Compound, Symmetry, Case, Method, Work function [eV]
Ti4NbN5 (100) surface, "I4/m, No. 87", 13.5-Å-thick slab, r2SCAN meta-GGA, 2.87